PET-OMat-S (machine-learned potential) run on In2Al2N3Sb [Pm] finished: formation energy = -0.3 eV per atom